Ni₂UB₂C (I4/mmm) | r2SCAN | colour CIELAB (L*) 78 | colour CIELAB (a*) -1 | colour CIELAB (b*) 3 | colour CIELAB (C*) 3
Ir₂RuSc₈ (C2/m) | r2SCAN | colour CIELAB (L*) 75 | colour CIELAB (a*) 0.00 | colour CIELAB (b*) 4 | colour CIELAB (C*) 4
PtBiTe (P3m1) | r2SCAN+rVV10 | colour CIELAB (L*) 82 | colour CIELAB (a*) -3 | colour CIELAB (b*) -4 | colour CIELAB (C*) 5
La₂AsSe (I4₁/amd) | r2SCAN+rVV10 | colour CIELAB (L*) 57 | colour CIELAB (a*) -8 | colour CIELAB (b*) -2 | colour CIELAB (C*) 8
Zn₁₅Mg₂La₂ (R3̄m) | r2SCAN | colour CIELAB (L*) 87 | colour CIELAB (a*) -2 | colour CIELAB (b*) 1 | colour CIELAB (C*) 3
Ga₂PtY (Cmcm) | r2SCAN | colour CIELAB (L*) 78 | colour CIELAB (a*) 0.00 | colour CIELAB (b*) 6 | colour CIELAB (C*) 6
Bi₂Pd₉Mg (P4/mmm) | r2SCAN | colour CIELAB (L*) 85 | colour CIELAB (a*) -2 | colour CIELAB (b*) 1 | colour CIELAB (C*) 2
ZnZr₂Y (P4mm) | r2SCAN | colour CIELAB (L*) 77 | colour CIELAB (a*) 5 | colour CIELAB (b*) 2 | colour CIELAB (C*) 6
ZnHf₂As (P2₁/m) | r2SCAN | colour CIELAB (L*) 73 | colour CIELAB (a*) 2 | colour CIELAB (b*) 2 | colour CIELAB (C*) 3
Sn₄Ag₃PdLa₂ (P4̄m2) | r2SCAN | colour CIELAB (L*) 78 | colour CIELAB (a*) 1 | colour CIELAB (b*) 4 | colour CIELAB (C*) 4
LaAuAsF (P4/nmm) | r2SCAN | colour CIELAB (L*) 74 | colour CIELAB (a*) 2 | colour CIELAB (b*) -6 | colour CIELAB (C*) 6
EuRbS₂ (R3̄m) | r2SCAN+rVV10 | colour CIELAB (L*) 42 | colour CIELAB (a*) 2 | colour CIELAB (b*) -8 | colour CIELAB (C*) 8
Al₈La₃Ca (P3m1) | r2SCAN | colour CIELAB (L*) 83 | colour CIELAB (a*) -1 | colour CIELAB (b*) -1 | colour CIELAB (C*) 1
Ru₄MnTi₅ (P4/mmm) | r2SCAN | colour CIELAB (L*) 80 | colour CIELAB (a*) 1 | colour CIELAB (b*) -2 | colour CIELAB (C*) 2
ZrHf₂ (I4/mmm) | r2SCAN | colour CIELAB (L*) 77 | colour CIELAB (a*) 4 | colour CIELAB (b*) 4 | colour CIELAB (C*) 5
antimony telluride (Fdd2) | r2SCAN+rVV10 | colour CIELAB (L*) 85 | colour CIELAB (a*) -1 | colour CIELAB (b*) 0.00 | colour CIELAB (C*) 1
Mo₅V₄Zr (P4/mmm) | r2SCAN | colour CIELAB (L*) 82 | colour CIELAB (a*) -1 | colour CIELAB (b*) 4 | colour CIELAB (C*) 4
full-Heusler Rh₂LiSi | r2SCAN | colour CIELAB (L*) 76 | colour CIELAB (a*) 1 | colour CIELAB (b*) 1 | colour CIELAB (C*) 2
TiCoNiIn (F-43m) | r2SCAN | colour CIELAB (L*) 73 | colour CIELAB (a*) 11 | colour CIELAB (b*) -7 | colour CIELAB (C*) 13
Cu₃PdCa₂Ge₄ (P4̄m2) | r2SCAN | colour CIELAB (L*) 85 | colour CIELAB (a*) -4 | colour CIELAB (b*) 27 | colour CIELAB (C*) 27
ZnIrRhGe (F4̄3m) | r2SCAN | colour CIELAB (L*) 76 | colour CIELAB (a*) -2 | colour CIELAB (b*) 0.00 | colour CIELAB (C*) 2
Au₄PdSc (C2/m) | r2SCAN | colour CIELAB (L*) 77 | colour CIELAB (a*) 0.00 | colour CIELAB (b*) -1 | colour CIELAB (C*) 1
InCd₂Ca₃ (Cmmm) | r2SCAN | colour CIELAB (L*) 78 | colour CIELAB (a*) -2 | colour CIELAB (b*) -3 | colour CIELAB (C*) 4
VO₂Te (C2/m) | r2SCAN+U+rVV10 | colour CIELAB (L*) 76 | colour CIELAB (a*) 7 | colour CIELAB (b*) -2 | colour CIELAB (C*) 7